Q: What does DFT-PBEsol give for Ta2 Ti1 W2 Zr1 [Pmna] (periodic 2/2 multilayer)?
A: The average nearest-neighbor distance around Zr (CN = 6) is 2.694 Å.

Task: estimate the PBE+D3(BJ) result for zirconium chloride (ZrCl4) [P2/c].
Answer: average nearest-neighbor distance around Zr (CN = 6) 2.497 Å

Q: What does DFT-r2SCAN give for C1 N1 Zr2 [C2/m]?
A: The average nearest-neighbor distance around Zr (CN = 6) is 2.325 Å.